DFT results

L1₀-ordered AuAg | EAM (force field) | incompressibility: 137 GPa